## the reaction HCO* → CO* + H* on Si-terminated CoSi2(111)
r2SCAN+rVV10//rev-vdW-DF2 results
remark: not checked against measurements
reaction energy for separately adsorbed reactants and products: -0.67 eV

## polar orthorhombic Hf₀.₂₅Zr₀.₇₅O₂ (S.G. 29, Pca21), 1.56% O site vacancies, uncompensated, stress-free, one quasi-random Zr24Hf8O63 cell, single domain, axis 1 the long one and 3 along the polarization as counted from fluorite
LDA results
remark: not checked against measurements
piezoelectric modulus d33: -4.3 pm/V
piezoelectric modulus d31: -0.5 pm/V
piezoelectric modulus d32: -2.5 pm/V
piezoelectric modulus d15: -1.7 pm/V
piezoelectric modulus d24: 8.5 pm/V
effective thin-film piezoelectric constant d33,f, clamped in plane, along c: -5.33 pm/V

## CoCp2 adsorbed on hydroxylated monoclinic ZrO2(-111), with 4.5 bridging OH per nm², coverage 0.75 per nm², intact
r2SCAN+rVV10 results
shortest C(adsorbate)-Zr(surface) bond length: 2.80 Å
maximum change in Co–C bond length upon adsorption: -0.037 Å
largest change in C–C bond distance upon adsorption: 0.020 Å

## CdS in P6₃mc, (0001) extrinsic stacking fault
HSE06 on r2SCAN geometries results
fault-induced potential step ΔV (electron potential energy), crossing towards the cation face: -0.123 eV